DFT results

Calculations on surface-bound Al(CH3CH(CH2)CH3)3 on RuAl(100) with aluminum termination with rev-vdW-DF2 yield a zero-point energy change on adsorption of -0.02 eV, a net Bader charge on the adsorbate of -0.51 e, a work function change on adsorption (one adsorbate per 1.61 nm²) of -0.15 eV and a highest harmonic wavenumber of the adsorbate of 3017 cm-1. Calculations on Al(N(CH3)2)2(CH3) adsorbed on Al-terminated Al3Ta(110) with rev-vdW-DF2 yield a zero-point energy change on adsorption of 0.06 eV, a net Bader charge on the adsorbate of -0.75 e, a work function change on adsorption (one adsorbate per 1.4 nm²) of -0.57 eV and a highest harmonic wavenumber of the adsorbate of 3006 cm-1. With rev-vdW-DF2, we obtain for SiHI3 adsorbed on Co/Si-terminated CoSi(100) (remark: an adsorbate has partly split; some starts fell apart, so it may be short-lived) a zero-point energy change on adsorption of -0.01 eV, a net Bader charge on the adsorbate of -0.42 e, a work function change on adsorption (one adsorbate per 1.17 nm²) of 0.09 eV and a highest harmonic wavenumber of the adsorbate of 2082 cm-1. Calculations on CO2 adsorbed on the Al/Ir termination of IrAl(110) with rev-vdW-DF2 yield a zero-point energy change on adsorption of 0.02 eV, a net Bader charge on the adsorbate of -1.36 e, a work function change on adsorption (one adsorbate per 1.02 nm²) of 0.40 eV and a highest harmonic wavenumber of the adsorbate of 1297 cm-1. With rev-vdW-DF2, we obtain for Ru(C2H5)Cp(CO)2 adsorbed on Ru(10-11) (remark: some starts fell apart, so it may be short-lived) a zero-point energy change on adsorption of -0.08 eV, a net Bader charge on the adsorbate of -1.03 e, a work function change on adsorption (one adsorbate per 1.59 nm²) of -0.83 eV and a highest harmonic wavenumber of the adsorbate of 3165 cm-1. With rev-vdW-DF2, we obtain for Zn atom adsorbed on the Mo(110) surface a zero-point energy change on adsorption of 0.02 eV, a net Bader charge on the adsorbate of -0.06 e, a work function change on adsorption (one adsorbate per 1.12 nm²) of -0.18 eV and a highest harmonic wavenumber of the adsorbate of 153 cm-1. Calculations on SiF2I2 adsorbed on Si-terminated NbSi2(10-12) with rev-vdW-DF2 yield a zero-point energy change on adsorption of 0.01 eV, a net Bader charge on the adsorbate of -0.04 e, a work function change on adsorption (one adsorbate per 1.53 nm²) of -0.19 eV and a highest harmonic wavenumber of the adsorbate of 911 cm-1. With rev-vdW-DF2, we obtain for SiH2Br2 adsorbed on Si-terminated C49-TiSi2(021) (axes a < c < b) (remark: some starts fell apart, so it may be short-lived) a zero-point energy change on adsorption of 0.01 eV, a net Bader charge on the adsorbate of -0.01 e, a work function change on adsorption (one adsorbate per 1.36 nm²) of -0.22 eV and a highest harmonic wavenumber of the adsorbate of 2204 cm-1. With rev-vdW-DF2, we obtain for Al(CH3)ClI adsorbed on Al-terminated γ-TiAl(110) (remark: some starts fell apart, so it may be short-lived) a zero-point energy change on adsorption of 0 eV, a net Bader charge on the adsorbate of -1.05 e, a work function change on adsorption (one adsorbate per 1.37 nm²) of 0.44 eV and a highest harmonic wavenumber of the adsorbate of 3010 cm-1. With rev-vdW-DF2, we obtain for MoO2Br2 adsorbed on Si-terminated hexagonal MoSi2(10-11) a zero-point energy change on adsorption of 0.02 eV, a net Bader charge on the adsorbate of -2.22 e, a work function change on adsorption (one adsorbate per 1.07 nm²) of -0.02 eV and a highest harmonic wavenumber of the adsorbate of 611 cm-1. Calculations on SiHCl3(ads) on PtSi(011) (b < a < c setting) with outermost Si layer with rev-vdW-DF2 yield a zero-point energy change on adsorption of 0.02 eV, a net Bader charge on the adsorbate of -0.04 e, a work function change on adsorption (one adsorbate per 1.58 nm²) of -0.24 eV and a highest harmonic wavenumber of the adsorbate of 2235 cm-1. Calculations on SiH2F2 on Si-terminated TaSi2(10-12) with rev-vdW-DF2 yield a zero-point energy change on adsorption of -0.02 eV, a net Bader charge on the adsorbate of -0.68 e, a work function change on adsorption (one adsorbate per 1.53 nm²) of 0.22 eV and a highest harmonic wavenumber of the adsorbate of 1512 cm-1. Calculations on BHF2 adsorbed on Ir(211) with rev-vdW-DF2 (remark: some starts fell apart, so it may be short-lived) yield a zero-point energy change on adsorption of 0.02 eV, a net Bader charge on the adsorbate of -0.04 e, a work function change on adsorption (one adsorbate per 1.09 nm²) of -0.06 eV and a highest harmonic wavenumber of the adsorbate of 2614 cm-1. Calculations on NiI2 adsorbed on the Al/Ni termination of NiAl(110) with rev-vdW-DF2 yield a zero-point energy change on adsorption of 0.03 eV, a net Bader charge on the adsorbate of -1.07 e, a work function change on adsorption (one adsorbate per 0.94 nm²) of -0.03 eV and a highest harmonic wavenumber of the adsorbate of 244 cm-1. With rev-vdW-DF2, we obtain for CHCCCH(ads) on IrSi(011) (b < a < c setting) with outermost Si layer a zero-point energy change on adsorption of 0.1 eV, a net Bader charge on the adsorbate of -1.54 e, a work function change on adsorption (one adsorbate per 1.57 nm²) of -0.23 eV and a highest harmonic wavenumber of the adsorbate of 3077 cm-1. Calculations on the CH4/Rh(111) adsorption system with rev-vdW-DF2 yield a zero-point energy change on adsorption of 0.01 eV, a net Bader charge on the adsorbate of -0.01 e, a work function change on adsorption (one adsorbate per 1.01 nm²) of -0.16 eV and a highest harmonic wavenumber of the adsorbate of 3055 cm-1. Calculations on the SiH4/Co(0001) adsorption system with rev-vdW-DF2 (remark: some starts fell apart, so it may be short-lived) yield a zero-point energy change on adsorption of -0.09 eV, a net Bader charge on the adsorbate of -0.03 e, a work function change on adsorption (one adsorbate per 0.85 nm²) of -0.44 eV and a highest harmonic wavenumber of the adsorbate of 2166 cm-1. Calculations on HMe-amd adsorbed on Cu(111) (HMe-amd: N,N'-dimethylacetamidine) with rev-vdW-DF2 yield a zero-point energy change on adsorption of 0.03 eV, a net Bader charge on the adsorbate of 0.05 e, a work function change on adsorption (one adsorbate per 0.9 nm²) of -1.62 eV and a highest harmonic wavenumber of the adsorbate of 3169 cm-1. Calculations on AlH2Br adsorbed on the Al/Sc termination of Al3Sc(111) with rev-vdW-DF2 (remark: some starts fell apart, so it may be short-lived) yield a zero-point energy change on adsorption of 0.02 eV, a work function change on adsorption (one adsorbate per 1.16 nm²) of 0.22 eV and a highest harmonic wavenumber of the adsorbate of 1866 cm-1. With rev-vdW-DF2, we obtain for CH3 on Si-terminated NiSi2(111) a zero-point energy change on adsorption of 0.16 eV, a net Bader charge on the adsorbate of -0.62 e, a work function change on adsorption (one adsorbate per 1.15 nm²) of -0.15 eV and a highest harmonic wavenumber of the adsorbate of 3013 cm-1. With rev-vdW-DF2, we obtain for SiClF3 adsorbed on Ru/Si-terminated CsCl-type RuSi(110) a zero-point energy change on adsorption of 0.02 eV, a net Bader charge on the adsorbate of -0.05 e, a work function change on adsorption (one adsorbate per 0.97 nm²) of -0.06 eV and a highest harmonic wavenumber of the adsorbate of 964 cm-1. With rev-vdW-DF2, we obtain for HN(CH3)2 on Si-terminated Mo3Si(110) a zero-point energy change on adsorption of 0.08 eV, a net Bader charge on the adsorbate of 0.05 e, a work function change on adsorption (one adsorbate per 1.35 nm²) of -0.68 eV and a highest harmonic wavenumber of the adsorbate of 3328 cm-1. With rev-vdW-DF2, we obtain for MoCl5 adsorbed on Mo/N-terminated β-Mo2N(001) a zero-point energy change on adsorption of 0.04 eV, a net Bader charge on the adsorbate of -1.36 e, a work function change on adsorption (one adsorbate per 1.08 nm²) of 1.37 eV and a highest harmonic wavenumber of the adsorbate of 333 cm-1. With rev-vdW-DF2, we obtain for Al(Me-amd)(C2H5)2 adsorbed on Al/Rh-terminated RhAl(110) (Me-amd: N,N'-dimethylacetamidinate) a zero-point energy change on adsorption of 0.01 eV, a net Bader charge on the adsorbate of -0.10 e, a work function change on adsorption (one adsorbate per 1.77 nm²) of -0.77 eV and a highest harmonic wavenumber of the adsorbate of 3073 cm-1. Calculations on CH2NH adsorbed on N-terminated ε-TaN(10-11) with rev-vdW-DF2 yield a zero-point energy change on adsorption of 0.07 eV, a net Bader charge on the adsorbate of -0.92 e, a work function change on adsorption (one adsorbate per 1.12 nm²) of -0.32 eV and a highest harmonic wavenumber of the adsorbate of 3387 cm-1. With rev-vdW-DF2, we obtain for cyclo[CH2CH2CH2CHCH](ads) on RhSi(011) (Si-terminated, MnP prototype, b < a < c) a zero-point energy change on adsorption of 0.03 eV, a net Bader charge on the adsorbate of -1.14 e, a work function change on adsorption (one adsorbate per 1.58 nm²) of -0.23 eV and a highest harmonic wavenumber of the adsorbate of 2982 cm-1. Calculations on CH3CH2CH3 adsorbed on Hf/N-terminated HfN(100) with rev-vdW-DF2 (remark: the program warned about an electronic state) yield a zero-point energy change on adsorption of 0.01 eV, a net Bader charge on the adsorbate of -0.09 e, a work function change on adsorption (one adsorbate per 1.03 nm²) of -0.35 eV and a highest harmonic wavenumber of the adsorbate of 2999 cm-1. With rev-vdW-DF2, we obtain for the HCl/W(110) adsorption system a zero-point energy change on adsorption of 0.03 eV, a net Bader charge on the adsorbate of -0.01 e, a work function change on adsorption (one adsorbate per 1.14 nm²) of -0.44 eV and a highest harmonic wavenumber of the adsorbate of 2636 cm-1. Calculations on CoCp(CO)2 adsorbed on Co/Si-terminated CoSi2(110) with rev-vdW-DF2 yield a zero-point energy change on adsorption of -0.05 eV, a net Bader charge on the adsorbate of -0.89 e, a work function change on adsorption (one adsorbate per 1.62 nm²) of -0.18 eV and a highest harmonic wavenumber of the adsorbate of 3128 cm-1. With rev-vdW-DF2, we obtain for CO2 adsorbed on Si-terminated ZrSi2(021) (axes c < a < b) a zero-point energy change on adsorption of 0.01 eV, a net Bader charge on the adsorbate of -1.47 e, a work function change on adsorption (one adsorbate per 0.92 nm²) of 0.26 eV and a highest harmonic wavenumber of the adsorbate of 1411 cm-1. With rev-vdW-DF2, we obtain for Co(CO)4 adsorbed on the Al/Co termination of CoAl(110) (remark: some starts fell apart, so it may be short-lived) a zero-point energy change on adsorption of 0.02 eV, a net Bader charge on the adsorbate of -1.05 e, a work function change on adsorption (one adsorbate per 0.91 nm²) of 0.75 eV and a highest harmonic wavenumber of the adsorbate of 2021 cm-1. With rev-vdW-DF2, we obtain for O2 adsorbed on the Si/Ti termination of Ti5Si3(0001) (remark: the program warned about an electronic state; some starts fell apart, so it may be short-lived) a zero-point energy change on adsorption of 0.05 eV, a net Bader charge on the adsorbate of -1.30 e, a work function change on adsorption (one adsorbate per 1.44 nm²) of 0.41 eV and a highest harmonic wavenumber of the adsorbate of 815 cm-1.